At the LAK on r2SCAN geometries level, an O atom (neighbours Ga at 1.87 Å (which has 3 O), Zn at 1.87 Å (4 O), Zn at 1.96 Å (4 O); 3.17 Å from the defect) at an O vacancy holding one H (charge 0; as H on metal; the missing O was bonded to 3 Ga; nearest metals Ga at 1.7 Å, Ga at 2.0 Å, Ga at 2.0 Å, Zn at 3.5 Å and Ga at 3.5 Å) in non-crystalline Ga-Zn oxide of metal composition Ga:Zn = 2:1 (remark: a learned potential made the glass; this form is never the stable one in HSE06) shows a s-orbital spin population in the atom's PAW sphere of 0.008 electrons and a p-orbital spin population in the atom's PAW sphere of 0.070 electrons.

According to LAK on r2SCAN geometries, an In atom (neighbours O at 2.00, 2.05 and 2.23 Å; nearest metal In at 3.07 Å; 2.52 Å from the defect) with the most spin in its sphere at an O vacancy holding one H (charge 0; as H on metal; the missing O was bonded to 1 In and 3 Zn; nearest metals Zn at 1.9 Å, Zn at 2.1 Å, Zn at 2.3 Å, In at 2.5 Å and Ga at 3.7 Å) in non-crystalline InGaZnO₄ formed by cooling at 270 kelvin per picosecond (remark: a learned potential made the glass; the structure isn't a minimum in HSE06; this form is never the stable one in HSE06) has a s-orbital spin population in the atom's PAW sphere of 0.178 electrons, a p-orbital spin population in the atom's PAW sphere of 0.109 electrons and a spin-up minus spin-down d occupation in the atom's PAW sphere of -0.008 electrons.

According to HSE06 on r2SCAN geometries, an In atom (neighbours O at 2.05, 2.18, 2.20, 2.21, 2.21 and 2.49 Å; nearest metal Ga at 3.11 Å; 4.61 Å from the defect) at an O vacancy (charge +1; the missing O was bonded to 3 Ga; nearest metals Ga at 1.8 Å, Ga at 1.9 Å, Ga at 2.2 Å, Zn at 2.8 Å and Ga at 3.5 Å) in amorphous InGaZnO_x (In/Ga/Zn molar ratio 1/2/1) (remark: a learned potential made the glass; this form is never the stable one in HSE06) has a s-orbital spin population in the atom's PAW sphere of 0.002 electrons, a p-orbital spin population in the atom's PAW sphere of 0.000 electrons and a spin-up minus spin-down d occupation in the atom's PAW sphere of 0.000 electrons.

According to r²SCAN, an In atom (neighbours O at 2.13, 2.13, 2.16, 2.16, 2.29 and 2.43 Å; nearest metal Ga at 3.02 Å; 3.85 Å from the defect) at an O vacancy (charge +1; the missing O was bonded to 2 In and 1 Ga; nearest metals In at 2.0 Å, Ga at 2.0 Å, In at 2.0 Å, In at 3.5 Å and In at 3.9 Å) in non-crystalline In-Ga oxide of metal composition In:Ga = 2:1 (remark: a learned potential made the glass; the structure isn't a minimum in HSE06; it may ionize in a larger cell; this form is never the stable one in HSE06) has a s-orbital spin population in the atom's PAW sphere of 0.004 electrons, a p-orbital spin population in the atom's PAW sphere of 0.000 electrons and a spin-up minus spin-down d occupation in the atom's PAW sphere of 0.001 electrons.

According to HSE06 on r2SCAN geometries, an H atom (neighbours Ga at 1.54 Å (which has 3 O); nearest O at 2.24 and 2.62 Å) at an O vacancy with one H 3.0 Å away (charge 0; as H on metal; the missing O was bonded to 2 Ga and 1 Zn; the metals nearest to the vacant site are Zn at 2.1 Å, In at 2.1 Å, In at 2.5 Å, Ga at 3.2 Å and Ga at 3.6 Å) in amorphous InGaZnO_x (In/Ga/Zn molar ratio 2/3/1) (remark: a learned potential made the glass; this form is never the stable one in HSE06) has a s-orbital spin population in the atom's PAW sphere of 0.001 electrons.

At the LAK on r2SCAN geometries level, a Ga atom (neighbours O at 1.82, 1.84 and 1.87 Å; nearest metal Ga at 2.54 Å; 1.95 Å from the defect) with the most spin in its sphere at an O vacancy holding one H (charge 0; as H on metal; the missing O was bonded to 3 Ga; nearest metals Ga at 1.6 Å, Ga at 2.0 Å, Ga at 2.1 Å, Zn at 3.2 Å and Zn at 3.3 Å) in non-crystalline Ga-Zn oxide of metal composition Ga:Zn = 1:1 (remark: a learned potential made the glass; it may ionize in a larger cell; this form is never the stable one in HSE06) shows a s-orbital spin population in the atom's PAW sphere of 0.089 electrons, a p-orbital spin population in the atom's PAW sphere of 0.103 electrons and a spin-up minus spin-down d occupation in the atom's PAW sphere of 0.013 electrons.

At the r²SCAN level, a Ga atom (neighbours O at 1.84, 1.86, 1.87 and 1.87 Å; nearest metal Ga at 2.89 Å; 6.69 Å from the defect) at an O vacancy holding one H (charge 0; as H on metal; the missing O was bonded to 3 Ga; nearest metals Ga at 2.0 Å, Ga at 2.1 Å, Ga at 2.1 Å, Ga at 3.0 Å and Ga at 3.2 Å) in Ga₂O₃ with an amorphous structure (remark: a learned potential made the glass; this form is never the stable one in HSE06) shows a s-orbital spin population in the atom's PAW sphere of 0.004 electrons, a p-orbital spin population in the atom's PAW sphere of 0.003 electrons and a spin-up minus spin-down d occupation in the atom's PAW sphere of 0.001 electrons.

At the LAK on r2SCAN geometries level, an In atom (neighbours O at 2.14, 2.14, 2.15, 2.21 and 2.29 Å; nearest metal Ga at 3.20 Å; 3.0 Å from the defect) at an O vacancy holding one H (charge 0; as H on metal; the missing O was bonded to 1 In and 2 Ga; nearest metals Ga at 1.7 Å, In at 2.1 Å, Ga at 2.4 Å, In at 3.0 Å and Ga at 3.6 Å) in non-crystalline In-Ga oxide of metal composition In:Ga = 1:2 (remark: a learned potential made the glass; it may ionize in a larger cell; this form is never the stable one in HSE06) shows a s-orbital spin population in the atom's PAW sphere of 0.021 electrons, a p-orbital spin population in the atom's PAW sphere of 0.012 electrons and a spin-up minus spin-down d occupation in the atom's PAW sphere of 0.005 electrons.

According to LAK on r2SCAN geometries, an In atom (neighbours O at 2.15, 2.20, 2.20, 2.25, 2.25 and 2.26 Å; nearest metal Zn at 2.99 Å; 5.7 Å from the defect) at an O vacancy holding one H (charge 0; as H on metal; the missing O was bonded to 2 In and 1 Zn; nearest metals Zn at 1.9 Å, In at 2.1 Å, In at 2.9 Å, In at 3.2 Å and In at 3.4 Å) in non-crystalline In-Zn oxide of metal composition In:Zn = 1:1 (remark: a learned potential made the glass; it may ionize in a larger cell; this form is never the stable one in HSE06) has a s-orbital spin population in the atom's PAW sphere of 0.002 electrons, a p-orbital spin population in the atom's PAW sphere of 0.000 electrons and a spin-up minus spin-down d occupation in the atom's PAW sphere of 0.000 electrons.

At the r²SCAN level, an O atom (neighbours Zn at 1.93 Å (which has 4 O), Zn at 1.96 Å (3 O), Zn at 2.03 Å (4 O), Zn at 2.05 Å (4 O); 3.23 Å from the defect) at an O vacancy holding one H (charge 0; as H on metal; the missing O was bonded to 4 Zn; nearest metals Zn at 1.9 Å, Zn at 1.9 Å, Zn at 2.2 Å, Zn at 2.7 Å and Zn at 2.9 Å) in non-crystalline Ga-Zn oxide of metal composition Ga:Zn = 1:5 (remark: a learned potential made the glass; it may ionize in a larger cell; this form is never the stable one in HSE06) shows a s-orbital spin population in the atom's PAW sphere of 0.005 electrons and a p-orbital spin population in the atom's PAW sphere of 0.037 electrons.

According to HSE06 on r2SCAN geometries, an O atom (neighbours In at 2.21 Å (which has 4 O), Zn at 2.22 Å (5 O), In at 2.33 Å (6 O), In at 2.33 Å (5 O); 2.26 Å from the defect) at an O vacancy with one H 3.1 Å away (charge 0; as H on metal; the missing O was bonded to 3 In and 1 Zn; the metals nearest to the vacant site are In at 1.8 Å, In at 2.2 Å, In at 2.2 Å, In at 3.4 Å and In at 3.5 Å) in non-crystalline In-Zn oxide of metal composition In:Zn = 2:1 (remark: a learned potential made the glass; the structure isn't a minimum in HSE06; this form is never the stable one in HSE06) has a s-orbital spin population in the atom's PAW sphere of 0.007 electrons and a p-orbital spin population in the atom's PAW sphere of 0.067 electrons.

According to r²SCAN, an In atom (neighbours O at 2.18, 2.18, 2.19, 2.19, 2.21 and 2.27 Å; nearest metal Zn at 3.11 Å; 6.16 Å from the defect) at an O vacancy holding one H (charge 0; as H on metal; the missing O was bonded to 1 In and 3 Zn; nearest metals Zn at 1.9 Å, Zn at 2.2 Å, Zn at 2.2 Å, In at 2.7 Å and Zn at 3.1 Å) in non-crystalline In-Zn oxide of metal composition In:Zn = 1:5 (remark: a learned potential made the glass; it may ionize in a larger cell; this form is never the stable one in HSE06) has a s-orbital spin population in the atom's PAW sphere of 0.002 electrons, a p-orbital spin population in the atom's PAW sphere of 0.001 electrons and a spin-up minus spin-down d occupation in the atom's PAW sphere of 0.001 electrons.

According to HSE06 on r2SCAN geometries, an O atom (neighbours Zn at 1.89 Å (which has 4 O), In at 2.20 Å (3 O), In at 2.21 Å (6 O), In at 2.25 Å (6 O); 3.64 Å from the defect) at an O vacancy holding one H (charge 0; as H on metal; the missing O was bonded to 2 In and 1 Zn; nearest metals Zn at 1.9 Å, In at 1.9 Å, In at 2.9 Å, In at 2.9 Å and Ga at 3.2 Å) in amorphous InGaZnO_x (In/Ga/Zn molar ratio 4/2/3) (remark: a learned potential made the glass; this form is never the stable one in HSE06) has a s-orbital spin population in the atom's PAW sphere of 0.006 electrons and a p-orbital spin population in the atom's PAW sphere of 0.077 electrons.

According to r²SCAN, a Ga atom (neighbours O at 1.80, 1.83, 1.86 and 1.87 Å; nearest metal Ga at 3.04 Å; 3.36 Å from the defect) at an O vacancy holding one H (charge 0; as H on metal; the missing O was bonded to 2 Ga and 1 Zn; nearest metals Ga at 1.6 Å, Zn at 2.1 Å, Ga at 2.8 Å, Ga at 3.1 Å and Ga at 3.2 Å) in non-crystalline Ga-Zn oxide of metal composition Ga:Zn = 5:1 (remark: a learned potential made the glass; this form is never the stable one in HSE06) has a s-orbital spin population in the atom's PAW sphere of 0.006 electrons, a p-orbital spin population in the atom's PAW sphere of 0.005 electrons and a spin-up minus spin-down d occupation in the atom's PAW sphere of 0.001 electrons.

At the r²SCAN level, an H atom (neighbours Ga at 1.66 Å (which has 4 O), Ga at 1.99 Å (4 O); nearest O at 2.37 and 2.43 Å) at an O vacancy holding one H (charge 0; as H on metal; the missing O was bonded to 4 Ga; nearest metals Ga at 1.9 Å, Ga at 2.1 Å, Ga at 2.5 Å, Ga at 2.5 Å and Ga at 2.6 Å) in non-crystalline In-Ga oxide of metal composition In:Ga = 1:5 (remark: a learned potential made the glass; it may ionize in a larger cell; this form is never the stable one in HSE06) shows a s-orbital spin population in the atom's PAW sphere of 0.025 electrons.

According to HSE06 on r2SCAN geometries, an In atom (neighbours O at 2.09, 2.12, 2.17, 2.24 and 2.25 Å; nearest metal Ga at 2.97 Å; 6.62 Å from the defect) at an O vacancy holding one H (charge 0; as H on metal; the missing O was bonded to 2 In and 2 Zn; nearest metals Zn at 1.9 Å, In at 2.3 Å, In at 2.3 Å, Zn at 2.5 Å and Zn at 3.1 Å) in amorphous InGaZnO_x (In/Ga/Zn molar ratio 3/1/1) (remark: a learned potential made the glass; it may ionize in a larger cell; this form is never the stable one in HSE06) has a s-orbital spin population in the atom's PAW sphere of 0.003 electrons, a p-orbital spin population in the atom's PAW sphere of 0.001 electrons and a spin-up minus spin-down d occupation in the atom's PAW sphere of 0.000 electrons.

According to r²SCAN, an H atom (neighbours In at 1.78 Å (which has 3 O), In at 2.12 Å (5 O); nearest O at 2.61 and 2.70 Å) at an O vacancy with one H 2.3 Å away (charge 0; as H on metal; the missing O was bonded to 4 In; the metals nearest to the vacant site are In at 1.9 Å, In at 2.3 Å, In at 2.6 Å, In at 2.8 Å and In at 3.5 Å) in amorphous In-Ga-Zn oxide (In:Ga:Zn = 2:1:1) (remark: a learned potential made the glass; this form is never the stable one in HSE06) has a s-orbital spin population in the atom's PAW sphere of 0.011 electrons.

According to LAK on r2SCAN geometries, an O atom (neighbours Zn at 1.95 Å (which has 4 O), In at 2.16 Å (5 O), In at 2.17 Å (5 O); 3.26 Å from the defect) at an O vacancy with one H 3.6 Å away (charge 0; as H on metal; the missing O was bonded to 1 In, 1 Ga and 2 Zn; the metals nearest to the vacant site are In at 2.0 Å, In at 2.0 Å, Zn at 2.1 Å, Ga at 2.6 Å and Zn at 3.3 Å) in amorphous In-Ga-Zn oxide (In:Ga:Zn = 1:1:2) (remark: a learned potential made the glass; it may ionize in a larger cell; this form is never the stable one in HSE06) has a s-orbital spin population in the atom's PAW sphere of 0.009 electrons and a p-orbital spin population in the atom's PAW sphere of 0.045 electrons.

At the HSE06 on r2SCAN geometries level, an In atom (neighbours O at 2.07, 2.11, 2.13, 2.17, 2.19 and 2.47 Å; nearest metal In at 3.23 Å; 5.08 Å from the defect) at an O vacancy with one H 2.0 Å away (charge 0; as H on metal; the missing O was bonded to 3 In and 1 Zn; the metals nearest to the vacant site are In at 1.9 Å, Ga at 1.9 Å, In at 2.5 Å, In at 3.0 Å and Zn at 3.0 Å) in amorphous InGaZnO_x (In/Ga/Zn molar ratio 4/1/1) (remark: a learned potential made the glass; the structure isn't a minimum in HSE06; it may ionize in a larger cell; this form is never the stable one in HSE06) shows a s-orbital spin population in the atom's PAW sphere of 0.001 electrons, a p-orbital spin population in the atom's PAW sphere of 0.000 electrons and a spin-up minus spin-down d occupation in the atom's PAW sphere of 0.000 electrons.

At the HSE06 on r2SCAN geometries level, an O atom (neighbours Ga at 1.90 Å (which has 4 O), Zn at 1.94 Å (4 O), Ga at 2.13 Å (5 O), Ga at 2.30 Å (4 O); 2.84 Å from the defect) at an O vacancy with one H 2.7 Å away (charge 0; as H on metal; the missing O was bonded to 1 In, 1 Ga and 2 Zn; the metals nearest to the vacant site are Ga at 1.7 Å, In at 2.0 Å, Zn at 2.8 Å, Zn at 3.0 Å and Zn at 3.0 Å) in amorphous InGaZnO_x (In/Ga/Zn molar ratio 3/1/2) (remark: a learned potential made the glass; it may ionize in a larger cell; this form is never the stable one in HSE06) shows a s-orbital spin population in the atom's PAW sphere of 0.004 electrons and a p-orbital spin population in the atom's PAW sphere of 0.054 electrons.

According to r²SCAN, an O atom (neighbours Ga at 1.88 Å (which has 4 O), Zn at 2.01 Å (4 O), In at 2.38 Å (6 O), In at 2.51 Å (6 O); 3.45 Å from the defect) at an O vacancy holding one H (charge 0; as H on metal; the missing O was bonded to 4 In; nearest metals In at 2.1 Å, In at 2.1 Å, In at 2.1 Å, In at 2.6 Å and In at 2.9 Å) in amorphous In-Ga-Zn oxide (In:Ga:Zn = 3:2:1) (remark: a learned potential made the glass; it may ionize in a larger cell; this form is never the stable one in HSE06) has a s-orbital spin population in the atom's PAW sphere of 0.010 electrons and a p-orbital spin population in the atom's PAW sphere of 0.085 electrons.

At the LAK on r2SCAN geometries level, an In atom (neighbours O at 2.06, 2.12 and 2.28 Å; nearest metal Ga at 2.80 Å; 1.72 Å from the defect) at an O vacancy with one H 3.0 Å away (charge 0; as a hydroxyl; the missing O was bonded to 1 In and 2 Ga; the metals nearest to the vacant site are Ga at 1.4 Å, In at 1.7 Å, Ga at 1.7 Å, Ga at 3.3 Å and Ga at 3.4 Å) in amorphous InGaZnO_x (In/Ga/Zn molar ratio 1/4/1) (remark: a learned potential made the glass; it may ionize in a larger cell) shows a s-orbital spin population in the atom's PAW sphere of 0.128 electrons, a p-orbital spin population in the atom's PAW sphere of 0.044 electrons and a spin-up minus spin-down d occupation in the atom's PAW sphere of -0.005 electrons.

According to HSE06 on r2SCAN geometries, a Zn atom (neighbours O at 1.90, 1.93 and 1.99 Å; H at 1.71 Å; nearest metal Zn at 2.90 Å; 1.71 Å from the defect) at an O vacancy holding one H (charge 0; as H on metal; the missing O was bonded to 1 Ga and 2 Zn; nearest metals Zn at 1.7 Å, Ga at 1.9 Å, Zn at 2.3 Å, Zn at 3.2 Å and Zn at 3.4 Å) in non-crystalline Ga-Zn oxide of metal composition Ga:Zn = 1:2 (remark: a learned potential made the glass; it may ionize in a larger cell; this form is never the stable one in HSE06) has a s-orbital spin population in the atom's PAW sphere of 0.010 electrons, a p-orbital spin population in the atom's PAW sphere of 0.014 electrons and a spin-up minus spin-down d occupation in the atom's PAW sphere of 0.006 electrons.

At the r²SCAN level, an In atom (neighbours O at 2.06, 2.11, 2.19, 2.26, 2.29 and 2.49 Å; nearest metal Ga at 2.86 Å; 5.68 Å from the defect) at an O vacancy holding one H (charge 0; as H on metal; the missing O was bonded to 2 In and 1 Zn; nearest metals Zn at 1.8 Å, In at 2.2 Å, In at 2.3 Å, Zn at 2.9 Å and Ga at 3.5 Å) in amorphous In-Ga-Zn oxide (In:Ga:Zn = 2:1:2) (remark: a learned potential made the glass; it may ionize in a larger cell; this form is never the stable one in HSE06) shows a s-orbital spin population in the atom's PAW sphere of 0.007 electrons, a p-orbital spin population in the atom's PAW sphere of 0.004 electrons and a spin-up minus spin-down d occupation in the atom's PAW sphere of 0.002 electrons.

According to LAK on r2SCAN geometries, an In atom (neighbours O at 2.14, 2.18, 2.19 and 2.21 Å; H at 1.88 Å; nearest metal In at 3.10 Å; 1.88 Å from the defect) at an O vacancy with one H 3.5 Å away (charge 0; as H on metal; the missing O was bonded to 3 In; the metals nearest to the vacant site are In at 2.0 Å, In at 2.3 Å, In at 2.5 Å, In at 2.8 Å and Zn at 3.4 Å) in amorphous InGaZnO_x (In/Ga/Zn molar ratio 5/1/6) (remark: a learned potential made the glass; it may ionize in a larger cell; this form is never the stable one in HSE06) has a s-orbital spin population in the atom's PAW sphere of 0.003 electrons, a p-orbital spin population in the atom's PAW sphere of 0.004 electrons and a spin-up minus spin-down d occupation in the atom's PAW sphere of 0.003 electrons.

According to LAK on r2SCAN geometries, a Ga atom (neighbours O at 1.81, 1.83, 1.86 and 1.94 Å; nearest metal Zn at 3.17 Å; 5.26 Å from the defect) at an O vacancy holding one H (charge 0; as H on metal; the missing O was bonded to 1 Ga and 3 Zn; nearest metals Zn at 1.8 Å, Zn at 2.0 Å, Ga at 2.2 Å, Zn at 2.5 Å and Zn at 3.2 Å) in amorphous InGaZnO_x (In/Ga/Zn molar ratio 1/3/6) (remark: a learned potential made the glass; this form is never the stable one in HSE06) has a s-orbital spin population in the atom's PAW sphere of 0.008 electrons, a p-orbital spin population in the atom's PAW sphere of 0.010 electrons and a spin-up minus spin-down d occupation in the atom's PAW sphere of 0.003 electrons.